{"formula": "Ag3VS3Se", "sg": "R3m", "xc": "r²SCAN", "lattice parameter a [angstrom]": 8.649, "unit-cell parameter c [angstrom]": 10.11, "ρ [g/cm3]": 4.179, "average nearest-neighbor distance [angstrom]": 2.342}